Calculated properties

Al5As3Sb2 (R3m); HISS+SOC; calculated Eg (direct) 1.475 eV; hole eff. mass (directional harmonic avg.) 0.236 m0
W2Ca3N6 (I4/mmm), (1 0 1) surface plane, thickness t = 7.6 Å; DFT-HSE06; calculated Eg (direct) 1.753 eV
ordered ZnSe0.5Te0.5 (Cm), (0 1 0) surface plane, thickness t = 6.2 Å; DFT (LDA); calculated Eg (direct) 1.809 eV [experimental value: bulk ZnSe0.5Te0.5 (alloy, F-43m): band gap = 2.12 eV]
CaLa2ThN4 (I4/mmm), (100) surface, 5.1 Å film; DFT-HSE06; calculated Eg (direct) 1.716 eV
MgBaO2 (P4/nmm), (1 0 0) surface plane, thickness t = 7.8 Å; DFT-HSE06; calculated Eg (direct) 3.884 eV
Sr3As2 (P-3m1), (0001) surface, 6.7 Å film; DFT-HSE06; calculated Eg (direct) 2.028 eV
Hg2CdS3 (Cc), (0 1 0) surface plane, thickness t = 18.6 Å; HISS+SOC; calculated Eg (direct) 1.702 eV
AgBS2 (P21), (100) surface, 13.0 Å film; HISS; calculated Eg (direct) 2.789 eV
InAlSe2 (C2/c); HSEsol; calculated Eg (direct) 1.466 eV
K2TlCl3 (Immm), (001) surface, 13.3 Å film; HISS; calculated Eg (direct) 5.150 eV
ordered InP0.25As0.75 (Cm); DFT-HSE06; calculated Eg (direct) 0.604 eV
Sn2CaK2S4 (C2/m); DFT-HSE06; calculated Eg (direct) 1.716 eV
Y2GeCl2 (R-3m); HSE12s; calculated Eg (direct) 1.006 eV; hole eff. mass (directional harmonic avg.) 0.517 m0
ordered Hg0.5Zn0.5O (I-42d), (1 1 0) surface plane, thickness t = 3.5 Å; vdW-DF3-opt1; calculated Eg (direct) 1.877 eV
Tl3Fr2I5 (C2/m); DFT-HSE06; calculated Eg (direct) 3.634 eV
ordered Hg0.5Zn0.5S (Pna2_1), (1 0 0) surface plane, thickness t = 10.2 Å; HSE12s; calculated Eg (direct) 2.229 eV
In4AlPSb4 (Imm2), (100) surface, 6.7 Å film; DFT-HSE06; calculated Eg (direct) 0.999 eV
CuYSTe (P2_1/c), (1 0 0) surface plane, thickness t = 12.4 Å; DFT-HSE06; calculated Eg (direct) 1.162 eV
CoSeBr (C2/m); mBEEF; calculated Eg (direct) 1.423 eV
Cs2LiIrBr6 (P-3m1), (11-20) surface, 7.4 Å film; HISS; calculated Eg (direct) 4.097 eV
rocksalt PbPo; TASK; calculated Eg (direct) 1.194 eV
InGaSeTe (P63mc), sheet, 1 layer; HISS+SOC; calculated Eg (direct) 2.588 eV
Sc4GeTe4 (C2/m), (1 1 0) surface plane, thickness t = 15.1 Å; DFT-r2SCAN; calculated Eg (direct) 0.430 eV
rocksalt SrS, (1 1 0) surface plane, thickness t = 10.6 Å; DFT-HSE06; calculated Eg (direct) 2.869 eV [experimental value: bulk SrS (NaCl structure, Fm-3m): smallest direct gap = 4.83 eV (2 K, at X)]
SbSeCl (P6_3mc), freestanding sheet, 2-layer stack; GW (G0W0 from HSE06); calculated Eg (direct) 2.039 eV
Sn3Zr2S5Se5 (Cm), freestanding sheet, 1L; HSE06+D3(BJ); calculated Eg (direct) 1.456 eV
Mg2RaS3 (Immm), (0 1 0) surface plane, thickness t = 7.8 Å; HISS; calculated Eg (direct) 3.233 eV
PtCs2F6 (Fm-3m), (1 1 0) surface plane, thickness t = 6.3 Å; PBE0@PBE; calculated Eg (direct) 5.711 eV
Cd2MgO3 (Cc), (0 1 0) surface plane, thickness t = 10.4 Å; DFT-HSE06; calculated Eg (direct) 2.421 eV
SrRbCl2Br (P4/mbm), (1 0 1) surface plane, thickness t = 4.7 Å; DFT-PBEsol; calculated Eg (direct) 4.260 eV
ZrIn2Se3 (P2_1/m), freestanding sheet, 1L; r2SCAN+rVV10; calculated Eg (direct) 0.583 eV
ordered GeSe0.5Te0.5 (R3m), freestanding sheet, 1L; rev-vdW-DF2; calculated Eg (direct) 1.166 eV